{"formula": "protolytic elimination of HCl from MoOCl3 + H2O2 to form MoO(OOH)Cl2 in the gas phase", "xc": "collision-limit rate theory on PW6B95-D3(BJ)//ωB97X-D3(BJ)", "remark": "the same calculation in ωB97M-V missed its lab check on rates; no saddle was found, and the real rate may be far lower; a second search found a slower path, over a saddle", "log10 of an upper bound on the rate constant in cm³ molecule⁻¹ s⁻¹ (100 °C, high-pressure limit)": -9.7, "log10 of an upper bound on the rate constant in cm³ molecule⁻¹ s⁻¹ (200 °C, high-pressure limit)": -9.8, "log10 of an upper bound on the rate constant in cm³ molecule⁻¹ s⁻¹ (300 °C, high-pressure limit)": -9.9, "log10 of an upper bound on the rate constant in cm³ molecule⁻¹ s⁻¹ (400 °C, high-pressure limit)": -10.0}
{"formula": "ferroelectric o-phase (Pca21) Hf0.5Zr0.5O2 (001) layer between two grounded N-terminated TiN (111) contacts", "case": "8 cation planes thick, ordered alloy, rock-salt TiN strained to fit the film, abrupt single-domain model, polarization counted from cubic fluorite, with 1/2 O added and 1/2 H added for each outermost cation at its top interface, polarized away from the top interface, at the interface that the polarization points toward", "xc": "r2SCAN+rVV10", "remark": "not checked against measurements; an electrode reconstructed; the film reconstructed here", "distance from the film's outermost cations to the electrode's first plane [Å]": 2.17, "buckling of the electrode's first plane [Å]": 0.14, "Bader charge of the nearer half of the electrode [e/nm²]": -2.98, "mean Bader charge of the film's outermost O [e]": -1.26, "greatest height of the film's O beyond its outermost cations [Å]": 0.57}
{"formula": "the reaction Ti(cyclo[CCHCHCHCHCH])* → Ti* + cyclo[CCHCHCHCHCH]* on Si/Ti-terminated Ti5Si3(0001)", "xc": "r2SCAN+rVV10//rev-vdW-DF2", "remark": "the same calculation in rev-vdW-DF2 missed its lab check; run without spin, with rev-vdW-DF2's change with spin added; the program warned about an electronic state; no saddle, and the path may rise further", "energy of the proposed path's top above the adsorbed reactant [eV]": 1.07}
{"formula": "non-crystalline Ga2O3", "case": "Ga atom (neighbours O at 1.90, 1.92, 1.95 and 2.07 Å; H at 1.60 Å; nearest metal Ga at 2.95 Å; 1.6 Å from the defect) at interstitial H (charge -1; as H on metal; nearest metals Ga at 1.6 Å, Ga at 2.3 Å, Ga at 3.0 Å, Ga at 3.1 Å and Ga at 3.2 Å)", "xc": "LAK ΔSCF on r2SCAN geometries", "remark": "not checked against measurements; a learned potential made the glass; usually not the lowest form at this charge; without the cell's charged background, about 0.2 eV higher per unit of positive charge", "core-level Ga 2p binding-energy shift (relative to its element's mean in the defect-free film) [eV]": -0.52}
{"formula": "gaseous BH(PH3)", "case": "name: hydrido(phosphine)boron", "xc": "G0W0@ωB97X-D3(BJ)//ωB97X-D3(BJ)", "remark": "not checked against measurements", "binding energy of occupied level 7 (counted from the highest, with levels of like energy grouped) [eV]": 15.3, "binding energy of occupied level 8 (counted from the highest, with levels of like energy grouped) [eV]": 15.4, "binding energy of occupied level 9 (counted from the highest, with levels of like energy grouped) [eV]": 16.6, "binding energy of occupied level 10 (counted from the highest, with levels of like energy grouped) [eV]": 22.5}
{"formula": "NbAs", "sg": "I41md", "case": "free-standing 0.69 nm thick (100) film, 4 atomic layers, with 2.4 N atoms/nm² adsorbed in an ordered layer on the top face", "xc": "PBEsol on rescaled r2SCAN geometries", "remark": "functionals differ widely on its moments", "density of states at the Fermi level (per atom of the conductor) [states/(eV atom)]": 0.754}
{"formula": "initial complex of HfH2I2 with BH3 on the gas-phase ligand-exchange pathway to HfH3I + BH2I", "case": "spin singlet", "xc": "ωB97M-V//ωB97X-D3(BJ)", "remark": "not checked against measurements", "enthalpy at 298 K relative to the separated reactants [kJ/mol]": -228.2}
{"formula": "anatase TiO2", "case": "Ni_Ti center, charge state +1, total spin 1/2, point group approx. Cs", "xc": "DD-PBE0 on HSE06 geometries", "remark": "a lower, rearranged state exists", "net spin on all the Ni atoms [electrons]": 0.00, "net spin on all the O atoms [electrons]": 1.03, "net spin on all the Ti atoms [electrons]": -0.03}
{"formula": "reaction OH* → H* + O* on Si-terminated tetragonal MoSi2(112) precovered with 7.3 O per nm²", "case": "cell cross-section 1.24 nm^2", "xc": "r2SCAN+rVV10//rev-vdW-DF2", "remark": "not checked against measurements; the surface itself rearranges; the layer rearranges into a lower form than its reference; the layer has a lower arrangement that the search missed; may include a further rebuilding of the surface; the products may have a lower form, or attract", "reaction energy (each species adsorbed separately) [eV]": -0.60}
{"formula": "interstitial O near the interface of SiO2 on the polar faces of Al0.25Ga0.75N", "case": "0.5 Å into the amorphous SiO2 from interface 2, the N face, (000-1), of Al0.25Ga0.75N against SiO2, bonded to 2 Si at charge 0, bonded to 1 Ga + 1 Si at charge -2", "xc": "r2SCAN", "remark": "one site in one model; the defect moves or rebonds away from this site; not converged with the cell's size; an unsure charge correction; its depth differs with its charge; the same calculation in HSE06 missed its lab check", "transition level above valence band of Al0.25Ga0.75N (0/-2) [eV]": 1.93}
{"formula": "interstitial H in amorphous In-Ge oxide (In:Ge = 5:1)", "case": "charge +1, as a hydroxyl whose O is bonded to In at 2.21 Å, In at 2.23 Å, In at 2.29 Å, with the next O 1.85 Å from H", "xc": "r2SCAN", "remark": "a learned potential made the glass; this method's wavenumbers just missed their lab check", "harmonic O-H stretch wavenumber [cm-1]": 3350, "O-H bond length [Å]": 0.986, "Bader charge of H [e]": 0.59}
{"formula": "ferroelectric LiNbO3", "sg": "R3c", "case": "Pt on Li's site, in the growth that favours it most, with chemical potentials relative to the elements of 0 eV for Pt and -3.24 eV for Li", "xc": "r2SCAN with HSE06 band edges", "remark": "an unsure finite-size correction; not checked against measurements", "formation energy with Fermi level at valence band top (charge +5) [eV]": -8.81, "formation energy with Fermi level at valence band top (charge +4) [eV]": -8.07}
{"formula": "OH-terminated α-cristobalite SiO2(101) with 4.9 single Si-OH groups per nm²", "case": "band of the O-H stretch of weakly hydrogen-bonded OH bonded to Si and Sn (one mode per cell) at the reacting site after the step Sn-O-H* + HfCl4 → Sn-O-HfCl3* + HCl (earlier: SnCl4 binds at O-H and loses Cl as HCl, then H2O replaces the grafted group's Cl with OH, releasing HCl (three times)), supercell cross-section 1.6 nm²", "xc": "PBEsol", "remark": "the product may have lower forms", "mean length of the stretching bonds [Å]": 0.996}
{"formula": "MFM capacitor at 0 V (ferroelectric: Pca21 Hf0.5Zr0.5O2 (111), both electrodes: Ir (111))", "case": "6 cation planes thick, ordered alloy, fcc Ir strained to fit the film, abrupt single-domain model, polarization counted from cubic fluorite, with 1 O removed for each outermost cation at its top interface", "xc": "LDA on r2SCAN+rVV10 geometries", "remark": "not checked against measurements; such voltages were far off in lab checks, mostly with the wrong sign", "built-in voltage (top electron barrier minus bottom, at zero displacement field) [V]": -0.53}
{"formula": "Si(100)(2×1) with 0.5 ML OH and 0.5 ML H paired on each dimer, with OH confined to one side of the row", "case": "Si atom (in C4H12NSi; bonded to 2 H and N, and to O of the surface) of the adsorbed product of the step O-H* + SiH2(NEt2)2 → O-SiH2(NEt2)* + HNEt2, surface coverage 0.85 nm⁻²", "xc": "PBEsol ΔSCF on r2SCAN+rVV10 geometries", "remark": "its lab check passed, but had no case like this; the surface is metastable, as it has a lower form; the product may have lower forms", "core-level Si 2p3/2 binding energy (from the vacuum level of the adsorbate-free surface, calibrated to one measured line) [eV]": 105.98, "core-level Si 2p3/2 binding-energy shift (relative to the substrate's own line) [eV]": 2.27}
{"formula": "4H-SiC", "case": "O_C–N_C center, both defect sites at hexagonal (h) C positions, net magnetization 0 μB in charge state +3 and 1 μB in charge state +2", "xc": "HSE06", "remark": "the pair isn't bound at some charges", "transition level above valence band (+3/+2) [eV]": 1.66, "transition level below conduction band (+3/+2) [eV]": 1.48}
{"formula": "TaN", "sg": "#187", "case": "Au_Ta center", "xc": "r2SCAN", "Bader charge of Au [e]": -0.10, "magnetic moment of Au [μB]": 0, "relaxation volume [Å³]": 3.4, "shortest Au-N distance [Å]": 2.42, "shortest Au-Ta distance [Å]": 2.82}
{"formula": "bixbyite In2O3", "sg": "Ia-3", "case": "interstitial F next to interstitial H, net spin 1 μB at charge +1 and 0 μB at charge 0", "xc": "HISS", "remark": "the host itself traps this carrier about as well; this method missed its lab check", "transition level above valence band (+1/0) [eV]": 0.66, "transition level below conduction band (+1/0) [eV]": 2.89}
{"formula": "Rh3Li", "sg": "#44", "xc": "HSE06", "remark": "not checked against measurements", "ballistic conductance per area (across the (111) plane) [×10¹⁵ S/m²]": 1.30, "ballistic conductance per area (mean over all planes) [×10¹⁵ S/m²]": 1.13}
{"formula": "hexagonal 2H-WSe2 (P63/mmc) with W sites 4.17% occupied by Mo (6.7×10²⁰ dopants/cm³)", "case": "bulk layered compound, periodic impurities in the neutral charge state, lattice vectors from r2SCAN+rVV10 before doping, SOC off", "xc": "r2SCAN on r2SCAN+rVV10 geometries", "remark": "not checked against measurements", "dopant scattering potential for electrons (rms matrix element times cell volume, between states 0.64 Å⁻¹ apart and 0.01 eV from the band edge) [eV Å³]": 9}
{"formula": "the first intermediate in the aqueous cleavage of the Si-Ge bond of SiF3-Ge(GeH3)3 (a cluster model of SiGe) by HF2⁻", "case": "3 further explicit waters, etchant at 1 mol/L, associative path; at this point: adduct", "xc": "ωB97M-V/SMD//B3LYP-D4", "Si-Ge Wiberg bond order (bond to the leaving group)": 0.85, "intrinsic atomic orbital charge on the central Si [e]": 1.74, "intrinsic atomic orbital charge on the leaving Ge [e]": -0.24}
{"formula": "Al2Cu", "sg": "#140", "case": "free-standing (101) nanofilm (thickness 0.75 nm), atomic layers: 12, termination: Al on Cu (both surfaces), as-cut outer layer spacing: 0.34 Å, adsorbate: F (ordered, top surface), coverage: 4.3 atoms/nm²", "xc": "RPBE on rescaled r2SCAN geometries", "remark": "not checked against measurements", "adsorption energy per F atom (against ½ F2, negative if bound, without zero-point energy) [eV]": -3.99}
{"formula": "polar orthorhombic (Pca21) HfO2 with La on 3.12% of the cation sites and H on 1.56% of the anion sites", "case": "stress-free, one quasi-random Hf31LaO63H cell, uniform polarization reversal with oxygen crossing the cation planes, through Pbcm", "xc": "HSE06 on r2SCAN+rVV10 geometries", "theoretical band gap (at the transition state) [eV]": 5.8}
{"formula": "monoclinic HfO2", "case": "Ti_Hf–Sn_Hf center, charge +1, spin 1/2, about C1 symmetry, nucleus: O with 1 Ti at 1.89 Å and 2 Hf at 2.16 to 2.21 Å, 2.58 Å from the atom with the most spin", "xc": "HSE06", "isotropic ¹⁷O hyperfine coupling a [MHz]": -16.6, "axial ¹⁷O hyperfine coupling b (A∥ = a + 2b) [MHz]": -15.3, "quadrupole coupling eQVzz/h of ¹⁷O [MHz]": -2.15, "field-gradient asymmetry η": 0.76, "net spin on the atom (in its Voronoi cell) [electrons]": 0.091, "net s spin on the atom (in its PAW sphere) [electrons]": 0.003}